Relaxed structures from a DFT study of the reaction SiH2I2* → SiHI2* + H* on Si-terminated C54-TiSi2(111) precovered with 3.9 (Cp) per nm²

They can include metastable forms and reference structures, such as a clean host or a free molecule. Learned potentials proposed many of the starting structures, and made any amorphous part.

A slab (C35H35Si64Ti32), relaxed in rev-vdW-DF2 with the first 40 atoms held:
166
Lattice="13.9682 0 0 -5.9337 13.0041 0 0 0 25" pbc="T T F"
Si 10.981 0.555 6
Si 1.509 2.181 6
Si 6.006 3.806 6
Si 10.502 5.432 6
Si 1.03 7.057 6
Si 5.526 8.683 6
Si -3.946 10.308 6
Si 0.551 11.934 6
Si 8.08 1.548 6.934
Si -1.392 3.174 6.934
Si 3.104 4.799 6.934
Si 7.601 6.425 6.934
Si -1.871 8.05 6.934
Si 2.625 9.676 6.934
Si 7.122 11.301 6.934
Si -2.35 12.927 6.934
Ti 13.449 0.798 7.256
Ti 3.977 2.423 7.256
Ti 8.473 4.049 7.256
Ti -0.999 5.674 7.256
Ti 3.498 7.3 7.256
Ti 7.994 8.925 7.256
Ti -1.478 10.551 7.256
Ti 3.019 12.176 7.256
Ti 6.051 0.165 8.19
Ti 10.548 1.791 8.19
Ti 1.076 3.416 8.19
Ti 5.572 5.042 8.19
Ti 10.068 6.667 8.19
Ti 0.597 8.293 8.19
Ti 5.093 9.918 8.19
Ti -4.379 11.544 8.19
Si 1.948 1.04 8.512
Si 6.445 2.666 8.512
Si 10.941 4.291 8.512
Si 1.469 5.917 8.512
Si 5.965 7.542 8.512
Si -3.506 9.168 8.512
Si 0.99 10.793 8.512
Si 5.486 12.419 8.512
Si 8.492 0.447 9.447
Si 12.985 2.086 9.447
Si 7.531 10.209 9.449
Si 3.522 3.702 9.463
Si 8.034 5.313 9.453
Si -1.478 6.961 9.456
Si 3.034 8.576 9.451
Si -1.956 11.842 9.458
Si 8.847 2.907 9.715
Si -0.63 4.545 9.728
Si 3.863 6.158 9.733
Si 8.355 7.778 9.731
Si -1.112 9.421 9.733
Si 3.382 11.032 9.718
Si 7.869 12.68 9.737
Si 4.345 1.295 9.758
Si 5.945 3.905 10.538
Si -4.032 10.427 10.527
Si 10.904 0.682 10.575
Si 1.439 2.293 10.569
Si 10.418 5.562 10.603
Si 0.952 7.158 10.586
Si 5.439 8.78 10.584
Si 0.5 12.051 10.564
Ti 6.832 1.526 11.141
Ti 11.316 3.165 11.114
Ti 6.366 6.401 11.14
Ti 1.368 9.644 11.138
Ti 5.843 11.27 11.102
Ti 1.852 4.772 11.169
Ti -3.14 8.063 11.165
Ti -3.609 12.903 11.212
Ti 8.446 4.12 11.869
Ti -1.125 5.736 11.902
Ti 3.401 7.389 11.893
Ti 7.907 8.976 11.906
Ti -1.521 10.606 11.938
Ti 2.952 12.232 11.911
Ti 13.334 0.882 11.989
Ti 3.913 2.509 11.985
Si 4.794 0.136 12.234
Si 9.343 1.746 12.245
Si -0.197 3.392 12.243
Si 4.271 5.076 12.208
Si -0.678 8.22 12.214
Si 3.861 9.847 12.239
Si 8.256 11.499 12.169
Si 8.866 6.596 12.292
Si 6.17 3.726 12.881
Si 0.661 11.632 12.937
Si 11.064 0.107 13.011
Si 1.597 1.909 13.016
Si 1.054 6.687 13.032
Si -3.892 10.183 12.969
Si 5.617 8.294 13.096
Si 10.628 5.074 13.152
H 3.043 12.225 13.957
C 1.981 12.075 14.347
H 13.811 0.121 14.379
H 3.67 3.669 14.356
H 10.947 3.216 14.574
C 3.413 2.66 14.667
H 2.736 7.565 14.688
H 7.421 1.232 14.793
C 1.782 7.022 14.844
H 5.798 11.476 14.769
C 12.87 0.408 14.863
H 5.39 1.722 14.932
C 10.607 4.202 14.938
H 6.776 5.962 14.938
H -1.275 10.045 14.908
C 5.727 12.565 14.888
C 4.312 1.672 15.042
C 2.053 2.197 14.995
C 6.064 8.125 15.034
H 2.224 9.906 14.976
C -3.498 10.469 14.963
C 7.42 0.203 15.149
H 7.047 8.613 15.077
C -2.284 9.665 15.075
H -3.511 11.552 15.066
H 8.382 3.768 15.16
H 2.654 4.964 15.21
C 1.879 10.901 15.245
H 1.29 2.914 15.314
C 6.078 6.68 15.366
C -2.659 8.376 15.424
H 0.397 8.729 15.447
C 9.384 9.612 15.395
C 1.932 5.711 15.51
H -1.999 7.517 15.503
H 8.356 9.955 15.504
C 9.282 4.205 15.593
C 9.898 8.342 15.629
C 3.588 0.608 15.664
C 2.244 0.927 15.672
C 12.644 1.491 15.696
H -1.396 5.006 15.748
C 0.762 7.728 15.655
H -0.664 2.343 15.846
C 10.783 0.169 15.869
C 11.506 4.856 15.912
H 9.327 7.458 15.91
C 5.006 8.699 15.896
H 4.734 9.753 15.932
H 1.438 0.332 16.098
H -1.892 12.705 16.059
H 3.879 12.783 16.171
C 11.367 1.339 16.318
C 5.094 6.438 16.283
C 1.31 11.308 16.425
C 1.074 12.731 16.367
C 1.068 5.645 16.565
C 4.433 7.685 16.611
H 4.841 5.467 16.709
C 0.344 6.896 16.653
C 9.386 4.854 16.791
H 10.921 2.052 17.01
C 10.769 5.253 16.99
H 6.568 0.322 17.167
H 0.946 4.8 17.244
H 3.595 7.783 17.302
H 1.075 10.664 17.271
H -0.427 7.125 17.389
H 8.571 5.051 17.487
H 11.139 5.799 17.858
